Calculated properties

Compound  Symmetry  System  Functional  Remark  Result
CaMgZn2Al2  P-3m1  neutral Mg vacancy, 36-atom cell  DFT-HSE06  -  DOS within ~0.4 eV of E_F 0.340 states/eV per atom
Zr2CuNaF11  P-1, triclinic  -  r2SCAN0  doubtful  calculated max. energy gap near E_F 6.701 eV
Pd2Co2Ti3As4  Pm, monoclinic  Pt substitutional on Pd (10-fold site), 1 of 6 replaced  r2SCAN+SOC  -  DOS within ~0.4 eV of E_F 0.632 states/eV per atom
FePd8  I4/mmm  -  DFT-HSE06  doubtful: it includes the strain energy of another functional's geometry  formation energy per atom -0.23 eV per atom
IrNiMoHg  I4/mmm, tetragonal  -  DFT-r2SCAN  -  DOS within ~0.4 eV of E_F 0.582 states/eV per atom; polycrystalline shear modulus in the Voigt-Reuss-Hill approximation 69.72 GPa; isotropic Young's modulus in the Voigt–Reuss–Hill (VRH) scheme 186.9 GPa; mixing energy relative to HgMoIr2 and HgMoNi2 in the P4/mmm structure -8.174 meV/atom; Hill-averaged Poisson ratio 0.341; longitudinal wave velocity of the polycrystalline aggregate 4.380 km/s
RhMnCaP2  I-4m2, tetragonal  neutral vacancy on the Rh sublattice, 25 atoms/cell  DFT-HSE06  -  DOS within ~0.4 eV of E_F 0.304 states/eV per atom
In2KCsI4  P2/m, monoclinic  neutral K antisite on the In site (site 2 of 2), 32 atoms/cell  DFT-HSE06  -  calculated max. energy gap near E_F 3.080 eV; calculated energy of the lowest unoccupied state relative to the highest occupied state 3.080 eV
Co3FeSc2  P63/mmc, hexagonal  (10-10) surface, 12.6 Å thin film  DFT-PBEsol  -  surface energy σ 2.19 J/m^2
Pt5W  R32, rhombohedral  -  DFT-r2SCAN  -  formation energy per atom -0.16 eV per atom
Cs2NaAs  P63/mmc  -  DFT-HSE06  -  V/N 42.4 Å^3/atom
HgNaSe  C2/m, monoclinic  (010) surface, 8.0 Å thin film  DFT-PBEsol  -  calculated minimum direct band gap 1.587 eV
YMg5  P4/mmm, tetragonal  (101) surface, 10.0 Å thin film  DFT-r2SCAN  -  DOS within ~0.2 eV of E_F 0.736 states/eV per atom